Crystal  Case  Theory  Remark  Result
wurtzite GaN with Be on 12.5% of the cation sites and Si on 12.5% of the cation sites  stress-free, one quasi-random Ga36Be6Si6N48 cell, single domain  DFT (LDA)  not checked against measurements  33 component of the piezoelectric stress tensor e 0.66 C m⁻²; 31 component of the piezoelectric stress tensor e -0.42 C m⁻²; 15 component of the piezoelectric stress tensor e -0.28 C m⁻²; clamped-film piezoelectric coefficient e31,f -0.58 C m⁻²
Sr/Zr co-substituted wurtzite GaN with cation-site fractions of 12.5% Sr and 12.5% Zr  fully relaxed, single Ga36Sr6Zr6N48 SQS, single domain  DFT-PBEsol  not checked against measurements  33 component of the piezoelectric stress tensor e 0.98 C m⁻²; 31 component of the piezoelectric stress tensor e -0.45 C m⁻²; 15 component of the piezoelectric stress tensor e -0.30 C m⁻²; clamped-film piezoelectric coefficient e31,f -0.86 C m⁻²
Gd/F co-substituted polar orthorhombic HfO2, Gd at 3.12% of the cation sublattice and F at 1.56% of the anion sublattice  σ = 0, Hf31GdO63F SQS (one configuration), monodomain, direction 1 = longest axis, direction 3 = +P defined from the fluorite structure  r2SCAN+rVV10  not checked against measurements  33 component of the piezoelectric stress tensor e -1.41 C m⁻²; 31 component of the piezoelectric stress tensor e -1.55 C m⁻²; 32 component of the piezoelectric stress tensor e -1.44 C m⁻²; 15 component of the piezoelectric stress tensor e -0.23 C m⁻²; 24 component of the piezoelectric stress tensor e 0.63 C m⁻²
polar orthorhombic (Pca21) HfO2 with Y on 12.5% of the cation sites and compensating vacancies on 3.12% of the O sites  stress-free, one quasi-random Hf28Y4O62 cell, single domain, axis 1 the long one and 3 along the polarization as counted from fluorite  DFT-PBEsol  not checked against measurements  33 component of the piezoelectric stress tensor e -0.61 C m⁻²; 31 component of the piezoelectric stress tensor e 0.07 C m⁻²; 32 component of the piezoelectric stress tensor e -0.98 C m⁻²; 15 component of the piezoelectric stress tensor e 0.27 C m⁻²; 24 component of the piezoelectric stress tensor e 0.70 C m⁻²
wurtzite AlN with Zr on 6.25% of the cation sites and compensating vacancies on 2.08% of the cation sites  (0001) film at -3% biaxial strain, one quasi-random Al44Zr3N48 cell, single domain  DFT (LDA)  not checked against measurements  33 component of the piezoelectric stress tensor e 2.21 C m⁻²; 31 component of the piezoelectric stress tensor e -0.96 C m⁻²; 15 component of the piezoelectric stress tensor e -0.57 C m⁻²; clamped-film piezoelectric coefficient e31,f -1.79 C m⁻²
Mg/Ti co-substituted wurtzite GaN with cation-site fractions of 16.7% Mg and 16.7% Ti  (0001) film, equibiaxial strain 0%, one SQS realization (Ga32Mg8Ti8N48), single polarization domain  DFT-r2SCAN  not checked against measurements  33 component of the piezoelectric stress tensor e 1.07 C m⁻²; 31 component of the piezoelectric stress tensor e -0.40 C m⁻²; 15 component of the piezoelectric stress tensor e -0.21 C m⁻²; clamped-film piezoelectric coefficient e31,f -0.80 C m⁻²
Sc-doped wurtzite AlN with Sc on 45.8% of cation sites  fully relaxed, single Al26Sc22N48 SQS, single domain  DFT-r2SCAN  functionals disagree widely  33 component of the piezoelectric stress tensor e 3.12 C m⁻²
Mg/Zr co-substituted wurtzite AlN with cation-site fractions of 8.33% Mg and 8.33% Zr  (0001) film, equibiaxial strain -3%, one SQS realization (Al40Mg4Zr4N48), single polarization domain  r2SCAN+rVV10  not checked against measurements  33 component of the piezoelectric stress tensor e 1.29 C m⁻²; 31 component of the piezoelectric stress tensor e -0.82 C m⁻²; 15 component of the piezoelectric stress tensor e -0.58 C m⁻²; clamped-film piezoelectric coefficient e31,f -1.23 C m⁻²
vacancy-compensated Nd-doped Pca2₁ HfO2, Nd on 12.5% of cation sites and vacancies on 3.12% of O sites  σ = 0, Hf28Nd4O62 SQS (one configuration), monodomain, direction 1 = longest axis, direction 3 = +P defined from the fluorite structure  DFT-PBEsol  not checked against measurements; the polar phase is strongly distorted  33 component of the piezoelectric stress tensor e -0.28 C m⁻²; 31 component of the piezoelectric stress tensor e -0.08 C m⁻²; 32 component of the piezoelectric stress tensor e -0.49 C m⁻²; 15 component of the piezoelectric stress tensor e 0.25 C m⁻²; 24 component of the piezoelectric stress tensor e 0.72 C m⁻²
wurtzite Al0.75Sc0.25N with 6.25% Zn on the cation sublattice compensated by V_N on 2.08% of N sites  fully relaxed, single Al33Sc12Zn3N47 SQS, single domain  DFT (LDA)  not checked against measurements  33 component of the piezoelectric stress tensor e 2.24 C m⁻²; 31 component of the piezoelectric stress tensor e -0.68 C m⁻²; 15 component of the piezoelectric stress tensor e -0.32 C m⁻²; clamped-film piezoelectric coefficient e31,f -1.94 C m⁻²
vacancy-compensated Ba-doped Pca2₁ Hf0.75Zr0.25O2, Ba on 3.12% of cation sites and vacancies on 1.56% of O sites  σ = 0, Hf23Zr8BaO63 SQS (one configuration), monodomain, direction 1 = longest axis, direction 3 = +P defined from the fluorite structure  DFT (LDA)  not checked against measurements  33 component of the piezoelectric stress tensor e -1.62 C m⁻²; 31 component of the piezoelectric stress tensor e -1.24 C m⁻²; 32 component of the piezoelectric stress tensor e -1.63 C m⁻²; 15 component of the piezoelectric stress tensor e -0.17 C m⁻²; 24 component of the piezoelectric stress tensor e 0.64 C m⁻²
wurtzite AlN with 12.5% Mg on the cation sublattice compensated by V_N on 4.17% of N sites  fully relaxed, single Al42Mg6N46 SQS, single domain  DFT (LDA)  not checked against measurements  33 component of the piezoelectric stress tensor e 1.83 C m⁻²; 31 component of the piezoelectric stress tensor e -0.65 C m⁻²; 15 component of the piezoelectric stress tensor e -0.39 C m⁻²; clamped-film piezoelectric coefficient e31,f -1.33 C m⁻²
Zn/Si co-substituted wurtzite Al0.67Sc0.33N with cation-site fractions of 2.08% Zn and 2.08% Si  fully relaxed, single Al30Sc16SiZnN48 SQS, single domain  DFT (LDA)  not checked against measurements  33 component of the piezoelectric stress tensor e 2.87 C m⁻²; 31 component of the piezoelectric stress tensor e -0.80 C m⁻²; 15 component of the piezoelectric stress tensor e -0.27 C m⁻²; clamped-film piezoelectric coefficient e31,f -2.94 C m⁻²
polar orthorhombic (Pca21) Hf0.5Zr0.5O2 with Al on 6.25% of the cation sites and Ta on 6.25% of the cation sites  stress-free, one quasi-random Hf14Zr14Al2Ta2O64 cell, single domain, axis 1 the long one and 3 along the polarization as counted from fluorite  DFT (LDA)  not checked against measurements  33 component of the piezoelectric stress tensor e -1.71 C m⁻²; 31 component of the piezoelectric stress tensor e -1.78 C m⁻²; 32 component of the piezoelectric stress tensor e -1.66 C m⁻²; 15 component of the piezoelectric stress tensor e -0.28 C m⁻²; 24 component of the piezoelectric stress tensor e 0.80 C m⁻²
Ga-doped wurtzite Al0.75Sc0.25N with Ga on 16.7% of cation sites  (0001) film, equibiaxial strain -2%, one SQS realization (Al28Sc12Ga8N48), single polarization domain  r2SCAN+rVV10  not checked against measurements  33 component of the piezoelectric stress tensor e 1.46 C m⁻²; 31 component of the piezoelectric stress tensor e -0.74 C m⁻²; 15 component of the piezoelectric stress tensor e -0.43 C m⁻²; clamped-film piezoelectric coefficient e31,f -1.36 C m⁻²
wurtzite GaN with Zr on 12.5% of the cation sites and compensating vacancies on 4.17% of the cation sites  stress-free, one quasi-random Ga40Zr6N48 cell, single domain  DFT-PBEsol  not checked against measurements  33 component of the piezoelectric stress tensor e 1.52 C m⁻²; 31 component of the piezoelectric stress tensor e -0.40 C m⁻²; 15 component of the piezoelectric stress tensor e -0.25 C m⁻²; clamped-film piezoelectric coefficient e31,f -0.96 C m⁻²
Ga-doped wurtzite Al0.67Sc0.33N with Ga on 16.7% of cation sites  (0001) film, equibiaxial strain 0%, one SQS realization (Al24Sc16Ga8N48), single polarization domain  r2SCAN+rVV10  not checked against measurements  33 component of the piezoelectric stress tensor e 2.34 C m⁻²; 31 component of the piezoelectric stress tensor e -0.71 C m⁻²; 15 component of the piezoelectric stress tensor e -0.25 C m⁻²; clamped-film piezoelectric coefficient e31,f -2.13 C m⁻²
Ca/Ti co-substituted wurtzite GaN with cation-site fractions of 8.33% Ca and 8.33% Ti  (0001) film, equibiaxial strain -2%, one SQS realization (Ga40Ca4Ti4N48), single polarization domain  DFT (LDA)  not checked against measurements  33 component of the piezoelectric stress tensor e 0.89 C m⁻²; 31 component of the piezoelectric stress tensor e -0.52 C m⁻²; 15 component of the piezoelectric stress tensor e -0.43 C m⁻²; clamped-film piezoelectric coefficient e31,f -0.83 C m⁻²
wurtzite Ga0.75Sc0.25N with Gd on 16.7% of the cation sites  stress-free, one quasi-random Ga28Sc12Gd8N48 cell, single domain  DFT-r2SCAN  not checked against measurements  33 component of the piezoelectric stress tensor e 2.00 C m⁻²; 31 component of the piezoelectric stress tensor e -0.55 C m⁻²; 15 component of the piezoelectric stress tensor e -0.27 C m⁻²; clamped-film piezoelectric coefficient e31,f -1.74 C m⁻²
Be/Ti co-substituted wurtzite GaN with cation-site fractions of 4.17% Be and 4.17% Ti  fully relaxed, single Ga44Be2Ti2N48 SQS, single domain  r2SCAN+rVV10  not checked against measurements  33 component of the piezoelectric stress tensor e 0.77 C m⁻²; 31 component of the piezoelectric stress tensor e -0.39 C m⁻²; 15 component of the piezoelectric stress tensor e -0.26 C m⁻²; clamped-film piezoelectric coefficient e31,f -0.59 C m⁻²
Yb-doped wurtzite GaN with Yb on 16.7% of cation sites  fully relaxed, single Ga40Yb8N48 SQS, single domain  DFT-HSE06  not checked against measurements  33 component of the piezoelectric stress tensor e 1.28 C m⁻²; 31 component of the piezoelectric stress tensor e -0.52 C m⁻²; 15 component of the piezoelectric stress tensor e -0.30 C m⁻²; clamped-film piezoelectric coefficient e31,f -1.01 C m⁻²
Mg/Ta co-substituted wurtzite AlN with cation-site fractions of 4.17% Mg and 2.08% Ta  fully relaxed, single Al45Mg2TaN48 SQS, single domain  r2SCAN+rVV10  not checked against measurements  33 component of the piezoelectric stress tensor e 1.62 C m⁻²; 31 component of the piezoelectric stress tensor e -0.61 C m⁻²; 15 component of the piezoelectric stress tensor e -0.31 C m⁻²; clamped-film piezoelectric coefficient e31,f -1.11 C m⁻²
Sb-doped wurtzite AlN with Sb on 25% of cation sites  fully relaxed, single Al36Sb12N48 SQS, single domain  DFT-HSE06  not checked against measurements  33 component of the piezoelectric stress tensor e 0.27 C m⁻²; 31 component of the piezoelectric stress tensor e 0.24 C m⁻²; 15 component of the piezoelectric stress tensor e -0.20 C m⁻²; clamped-film piezoelectric coefficient e31,f 0.15 C m⁻²
wurtzite AlN with Sc on 25% of the cation sites  (0001) film at -1% biaxial strain, one quasi-random Al36Sc12N48 cell, single domain  r2SCAN+rVV10  not checked against measurements  33 component of the piezoelectric stress tensor e 1.95 C m⁻²; 31 component of the piezoelectric stress tensor e -0.75 C m⁻²; 15 component of the piezoelectric stress tensor e -0.34 C m⁻²; clamped-film piezoelectric coefficient e31,f -1.69 C m⁻²
wurtzite Al0.67Sc0.33N with Lu on 4.17% of the cation sites  stress-free, one quasi-random Al30Sc16Lu2N48 cell, single domain  r2SCAN+rVV10  not checked against measurements  33 component of the piezoelectric stress tensor e 2.64 C m⁻²; 31 component of the piezoelectric stress tensor e -0.76 C m⁻²; 15 component of the piezoelectric stress tensor e -0.23 C m⁻²; clamped-film piezoelectric coefficient e31,f -2.59 C m⁻²
wurtzite AlN carrying Hf on the cation sublattice at 8.33% site occupancy and C on the anion sublattice at 8.33% site occupancy  fully relaxed, single Al44Hf4C4N44 SQS, single domain  r2SCAN+rVV10  not checked against measurements  33 component of the piezoelectric stress tensor e 2.17 C m⁻²; 31 component of the piezoelectric stress tensor e -0.71 C m⁻²; 15 component of the piezoelectric stress tensor e -0.24 C m⁻²; clamped-film piezoelectric coefficient e31,f -1.41 C m⁻²
vacancy-compensated Zn-doped Pca2₁ Hf0.5Zr0.5O2, Zn on 3.12% of cation sites and vacancies on 1.56% of O sites  ε_biax = 0%, (111) film, one Zr16Hf15ZnO63 SQS, monodomain, axes: 1 long, 3 along P (P = 0 in fluorite)  DFT (LDA)  not checked against measurements  33 component of the piezoelectric stress tensor e -1.54 C m⁻²; 31 component of the piezoelectric stress tensor e -1.19 C m⁻²; 32 component of the piezoelectric stress tensor e -1.56 C m⁻²; 15 component of the piezoelectric stress tensor e -0.15 C m⁻²; 24 component of the piezoelectric stress tensor e 0.70 C m⁻²
Nd-doped wurtzite AlN with Nd on 16.7% of cation sites  fully relaxed, single Al40Nd8N48 SQS, single domain  DFT (LDA)  not checked against measurements  33 component of the piezoelectric stress tensor e 1.52 C m⁻²; 31 component of the piezoelectric stress tensor e -0.70 C m⁻²; 15 component of the piezoelectric stress tensor e -0.52 C m⁻²; clamped-film piezoelectric coefficient e31,f -1.28 C m⁻²
polar orthorhombic (Pca21) HfO2  (101) film at +1% biaxial strain, single domain, axis 1 the long one and 3 along the polarization as counted from fluorite  DFT-r2SCAN  not checked against measurements  33 component of the piezoelectric stress tensor e -1.28 C m⁻²; 31 component of the piezoelectric stress tensor e -2.10 C m⁻²; 32 component of the piezoelectric stress tensor e -1.43 C m⁻²; 15 component of the piezoelectric stress tensor e -0.33 C m⁻²; 24 component of the piezoelectric stress tensor e 0.64 C m⁻²
polar orthorhombic (Pca21) HfO2 with N on 3.12% of the anion sites and F on 3.12% of the anion sites  0 GPa, relaxed Hf32O60N2F2 supercell, single domain, 1-axis on the long axis, 3-axis on the polarization vector as defined from cubic fluorite  DFT-PBEsol  not checked against measurements  33 component of the piezoelectric stress tensor e -1.05 C m⁻²; 31 component of the piezoelectric stress tensor e -1.47 C m⁻²; 32 component of the piezoelectric stress tensor e -1.33 C m⁻²; 15 component of the piezoelectric stress tensor e -0.23 C m⁻²; 24 component of the piezoelectric stress tensor e 0.62 C m⁻²
Hf0.5Zr0.5O2:(Sc,W) in the polar Pca2₁ phase, on 6.25% and 3.12% of cation sites respectively  σ = 0, Zr15Hf14Sc2WO64 SQS (one configuration), monodomain, direction 1 = longest axis, direction 3 = +P defined from the fluorite structure  DFT (LDA)  not checked against measurements  33 component of the piezoelectric stress tensor e -1.64 C m⁻²; 31 component of the piezoelectric stress tensor e -1.45 C m⁻²; 32 component of the piezoelectric stress tensor e -1.56 C m⁻²; 15 component of the piezoelectric stress tensor e -0.22 C m⁻²; 24 component of the piezoelectric stress tensor e 0.73 C m⁻²
La-doped wurtzite Al0.75Sc0.25N with La on 12.5% of cation sites  fully relaxed, single Al30Sc12La6N48 SQS, single domain  r2SCAN+rVV10  not checked against measurements  33 component of the piezoelectric stress tensor e 2.20 C m⁻²; 31 component of the piezoelectric stress tensor e -0.73 C m⁻²; 15 component of the piezoelectric stress tensor e -0.46 C m⁻²; clamped-film piezoelectric coefficient e31,f -1.89 C m⁻²